Computed values

- reaction 2 Ni(CH2CHCH2)2(g) + 3 Al(CH3)3(g) → Ni2Al3(s) + 4 CH3CHCH2(g) + 13/4 C2H4(g) + 5/2 CH4(g): r2SCAN+rVV10//rev-vdW-DF2 (remark: this method missed its lab check, putting depositions too far uphill) reaction energy from total electronic energies -4.65 eV, Gibbs free energy change at 200 °C for gaseous reactants and products each at 1 bar -7.01 eV, Gibbs free energy change at 300 °C for gaseous reactants and products each at 1 bar -7.52 eV, Gibbs free energy change at 400 °C for gaseous reactants and products each at 1 bar -8.01 eV
- reaction Ir(hfac)(CO)2(g) + CH3CH2I(g) + 3/2 H2(g) → Ir(s) + 2 CF3CHO(g) + C2H2(g) + 2 CO(g) + CH4(g) + HI(g), hfac: hexafluoroacetylacetonate: RPBE//rev-vdW-DF2 (remark: this method missed its lab check, putting depositions too far uphill) reaction energy from total electronic energies 3.56 eV, Gibbs free energy change at 200 °C for gaseous reactants and products each at 1 bar 0.46 eV, Gibbs free energy change at 300 °C for gaseous reactants and products each at 1 bar -0.14 eV, Gibbs free energy change at 400 °C for gaseous reactants and products each at 1 bar -0.73 eV